Within SCAN, Sc₄Al₃N₇ (R3̄m) (R-3m order with 14% unlike pairs) (remark: doubtful: it includes the strain energy of another functional's geometry) is found to have a total energy minus that of the R3̄m configuration in which 29% of pairs are unlike of 4.535 meV atom⁻¹.